First-principles data

| crystal | symmetry | theory | electron mean free path λ (300 K) [nm] |
|---|---|---|---|
| PtTe | R-3m | phonons alone in PBEsol, at 300 K | 9.2 |
| B20 nickel monosilicide | P213 | phonons alone in PBEsol, at 300 K | 7.4 |
| BaIr2B2 | I4/mmm | phonons alone in PBEsol, at 300 K | 11.4 |
| LiAu2Al2 | P-3m1 | phonons alone in PBEsol, at 300 K | 19.3 |
| B11 TiAg | P4/nmm | phonons alone in PBEsol, at 300 K | 18.8 |
| ScPt5Al2 | I4/mmm | phonons alone in PBEsol, at 300 K | 20.5 |
| CsLa2Te3 | P-3m1 | phonons alone in PBEsol, at 300 K | 5.6 |
| A15 Zr3Sn | - | phonons alone in PBEsol, at 300 K | 1.3 |
| LaIrIn5 | P4/mmm | phonons alone in PBEsol, at 300 K | 12.9 |
| MgRu2P2 | I4/mmm | phonons alone in PBEsol, at 300 K | 7.8 |
| La3BeCl3 | Pm-3m | phonons alone in PBEsol, at 300 K | 10.5 |
| cubic Laves phase YIr2 | - | phonons alone in PBEsol, at 300 K | 3.9 |
| SrHf2N3 | P-3m1 | phonons alone in PBEsol, at 300 K | 7.9 |
| Lu2SnI2 | P-3m1 | phonons alone in PBEsol, at 300 K | 9.5 |
| LaRu2GeSi | I4mm | phonons alone in PBEsol, at 300 K | 9.9 |
| RbRhP | P4/nmm | phonons alone in PBEsol, at 300 K | 10.1 |
| CaScNb2N4 | P-3m1 | phonons alone in PBEsol, at 300 K | 3.8 |
| Ni3Si | Pm-3m | phonons alone in PBEsol, at 300 K | 11.1 |
| CaMgN | R-3m | phonons alone in PBEsol, at 300 K | 15.0 |
| Ta4NiGe | I422 | phonons alone in PBEsol, at 300 K | 3.1 |
| CsAu2Ga | R-3m | phonons alone in PBEsol, at 300 K | 3.5 |
| CoPdAs | P4/nmm | phonons alone in PBEsol, at 300 K | 16.7 |
| LiAuSn | P63/mmc | phonons alone in PBEsol, at 300 K | 8.6 |
| FeB-type YNi | Pnma | phonons alone in PBEsol, at 300 K | 4.4 |